Computed values

compound	space group	case	functional	remark	result
rhombohedral MgNi₄P₂(112̄0) surface	R3̄m, rhombohedral	9.4-Å-thick slab	DFT (r2SCAN)	-	average DOS within approximately ±0.2 eV of the Fermi level 0.624 states/eV per atom
hexagonal Mn₆GaGe	P6̄m2, hexagonal	iron atom occupying a manganese lattice site (site 2 of 2), site fraction 1/18	SevenNet-0 (machine-learned potential)	-	ΔE_sub -0.17 eV
triclinic BaAg₁₀Zn₂	P1̄, triclinic	neutral hydrogen in an interstitial position, 26-atom supercell, referenced to the pure elements	optB86b-vdW	doubtful: it includes the strain energy of another functional's geometry	defect formation enthalpy ΔHf 0.20 eV
rhombohedral Sr₃Pt	R3̄c, rhombohedral	-	DFT (r2SCAN)	-	average DOS within approximately ±0.4 eV of the Fermi level 0.661 states/eV per atom
Ge23Se	P1	close pair	GFN1-xTB (tight binding)	-	calculated energy of the lowest unoccupied state relative to the highest occupied state 0.257 eV
tetragonal Ta₃Mo₃C₄	P4mm, tetragonal	-	SG4	-	average DOS within approximately ±0.2 eV of the Fermi level 0.511 states/eV per atom
rhombohedral MnFe₃Ni(112̄0) surface	R3m, rhombohedral	6.1-Å-thick slab	DFT (PBEsol)	doubtful	net magnetic moment μ 1.53 μ_B/atom
ZnB2C8N8	-	neutral C vacancy (site 2 of 2) in a sheet, 19-atom cell	hybrid DFT (HSE06)	doubtful	E_vac − E_VBM 9.62 eV
Si5C3	I-42m	neutral C vacancy (site 2 of 2), 40-atom cell, C-rich	PET-OMat-S (machine-learned potential)	-	defect formation enthalpy ΔHf 0.00 eV
rhombohedral Y₈GeP₃Te₄	R3̄m, rhombohedral	-	r2SCAN+rVV10	-	average DOS within approximately ±0.4 eV of the Fermi level 0.308 states/eV per atom
orthorhombic KLi₂Sb(100) surface	Pmmn, orthorhombic	14.2-Å-thick slab	HISS+SOC	-	E_vac − E_VBM 4.14 eV
Zr3TaSi2	Fmm2	-	DFT (r2SCAN)	-	heat of formation -0.77 eV per atom
orthorhombic IrCo₆Ni₅	Immm, orthorhombic	-	DFT (LDA)	-	net magnetic moment μ 1.13 μ_B/atom
monoclinic Ge₈SSe₇	Cm, monoclinic	antimony atom occupying a selenium lattice site (site 1 of 5), site fraction 1/14	hybrid DFT (HSE06)	-	calculated largest eigenvalue gap in the neighborhood of the Fermi level 0.924 eV; calculated energy of the lowest unoccupied state relative to the highest occupied state 0.000 eV
tetragonal ScHfTaO₆	P4₂nm, tetragonal	-	DFT (PBEsol)	-	volume per atom 12.0 Å³/atom
Be3Mn4Si3O12Se	P-43n	-	DFT (r2SCAN)	not the ground state	volume per atom 12.6 Å³/atom